First-principles data

crystal  space group  system  theory  remark  maximum zone-center phonon frequency (no LO-TO splitting) [cm-1]
tetragonal Al2 Nb1 Pt1  P4/mmm  uniaxial ε_[001] = +1.5%, ε_⊥ = 0  DFT-PBEsol  without LO-TO splitting  333
Li2MgI4  Cmmm  on the lattice of Li2CdI4  r²SCAN+D3(BJ)  without LO-TO splitting  293
wurtzite MgTe  -  shear strain of +4.5% between the [112̄0] and [0001] directions  DFT-PBEsol  without LO-TO splitting  261
tetragonal Cd3 Co2 Ni1  P4/mmm  at the lattice parameters of NiCo₂Al₃  DFT-PBEsol  without LO-TO splitting  336
orthorhombic Li3 P1 Se4  Pmn2₁  6 GPa  DFT-r2SCAN  without LO-TO splitting  488
orthorhombic C1 N1 Ti2 V2  Imm2  -  MACE-MPA-0 (machine-learned potential)  without LO-TO splitting  656
tetragonal Co2 Fe1 N1 Pd1  P4/mmm  shear strain of +1.12% between the [110] and [001] directions  DFT-PBEsol  without LO-TO splitting  618
tetragonal Ag1 Hf4 Pt1  P4/mmm  -  DFT-r2SCAN  without LO-TO splitting  173